First-principles data

When Al2Pt2Ir (P-3m1) is calculated with WC, the ΔH_f is -0.75 eV/atom.
When CaZn2GaSi (I4mm) is calculated with DFT (PBEsol), the cell volume per atom is 17.8 Å³ per atom.
When AlNi2Hf2Sb (I-42d) is calculated with DFT (r2SCAN), the ΔH_f is -0.71 eV/atom.
When In4PAsSb2 (R3m) (at 2 gigapascals) is calculated with MACE-MPA-0+D3(BJ) (machine-learned potential), the lowest optical phonon frequency at Γ (imaginary shown as negative) is 23.77 cm⁻¹.
We ran DFT (PBEsol) on HfMnO3 (R-3) (keeping the MnPtO3 lattice) and found that its largest on-site spin moment is 4.085 μ_B.
When AlSr2AsO6 (Fm-3m) is calculated with HSE03, the theoretical minimum vertical band gap is 2.983 eV.
When Au4Cs6BrCl (I4/mmm) is calculated with DFT (PBEsol) (remark: doubtful), the effective mass of electrons is 0.31 m_e.
When Cs5H3F2 (C2/m) (biaxially strained by -1.2% in the (001) plane) is calculated with PET-MAD-S 1.6 (machine-learned potential), the strain energy is 0.739 meV/atom and the average in-plane stress (tensile positive) is -0.340 GPa.
When CsCl-type InRh is calculated with DFT (r2SCAN), the DOS within ~0.4 eV of E_F is 0.490 states/eV per atom.
When hexagonal diamond Si (P63/mmc) is calculated with GFN1-xTB (tight binding), the lowest optical phonon frequency at Γ (imaginary shown as negative) is 90.06 cm⁻¹.
When HfWO4 (Imm2) (keeping the WTiO4 lattice) is calculated with hybrid DFT (HSE06), the theoretical energy band gap is 0.00 eV.
When Al4LaY (F-43m) is calculated with HSEsol, the theoretical energy band gap is 0.00 eV.
We ran SevenNet-0 (machine-learned potential) on K2BiRuO6 (Fm-3m) and found that its ΔH_f is -1.19 eV/atom.
We ran DFT (r2SCAN) on Al2Nb3 (P4/mbm) and found that its theoretical energy band gap is 0.00 eV.
When MgCN2 (C2/m) is calculated with DFT (LDA), the cell volume per atom is 10.6 Å³ per atom.
We ran MACE-MPA-0 (machine-learned potential) on WMoNaK3O8 (P3m1) (ε_[11-20] = -0.5%, uniaxial) (remark: doubtful: the cells may differ in a second way, such as a distortion that only some of them made, so their differences needn't come from the stated change) and found that its cell volume per atom is 18.6 Å³ per atom.